Computed values

Calculations on Ni3Co3O8 (Pmm2) with r2SCAN+U yield an energy of formation of -1.10 eV per atom.
Calculations on orthorhombic Sr2HfO4 (Cmce, no. 64) with DD-r2SCANH with spin-orbit coupling yield an excess of the least direct gap over the band gap by DD-r2SCANH of 0.01 eV.
Calculations on trigonal RhSeI (P3m1, no. 156) with r2SCAN+D4 yield an energy of formation of -0.37 eV per atom.
Experimentally, LaFeO3 (Pnma) has an ordered moment of 4.6 μB (for Fe) and a saturation magnetisation of 0.00829 T (orthoferrite (perovskite), 298 K, weak net moment of canted antiferromagnet). Calculations on orthorhombic LaFeO3 (Pnma, no. 62) with r2SCAN+U yield a largest atomic moment of 3.93 μB, a magnetisation of 0.00 T and a lead of parallel spins over the best other order of -239 meV per magnetic atom.
Calculations on Mn3FeTe4 (I-42m) with HSE06 yield a calculated band gap of 2.41 eV.
With r2SCAN, we obtain for tetragonal La2YbSb4 (P-4m2, no. 115) a density of 6.71 g/cm³, an energy above competing phases of 97 meV/atom, a cohesive energy of 3.97 eV/atom and a states at Fermi level of 0.70 per eV per atom.
With r2SCAN, we obtain for tetragonal Zr5Ir8Pt2Cu5 (P4/m, no. 83) an energy of formation of -0.67 eV per atom.
Calculations on monoclinic AgAuBr4 (C2/c, no. 15) with rev-vdW-DF2 yield an energy of formation of -0.22 eV per atom.
Calculations on monoclinic VNBr2 (C2/m, no. 12) with r2SCAN+rVV10 yield a volume of 22.7 Å³ per atom.
With r2SCAN, we obtain for Ba4Fe3HfO12 (R3m) a density of 6.59 g/cm³, an energy above competing phases of 21 meV/atom and a cohesive energy of 5.72 eV/atom.
Calculations on orthorhombic LuCuBeS3 (Cmc2_1, no. 36) with r2SCAN yield a net moment of 0.00 μB per atom.
With LDA, we obtain for orthorhombic LuAcO3 (Imma, no. 74) a net moment of 0.00 μB per atom.